With rev-vdW-DF2, we obtain for NiCo2Cl5Br in Cm a mean Ni–neighbor distance (6 nearest neighbors) of 2.391 Å and a mean Co–neighbor distance (6 nearest neighbors) of 2.448 Å.
With PBEsol, we obtain for W3GeSi5 in Fmm2 a volume per atom of 13.6 Å³ per atom.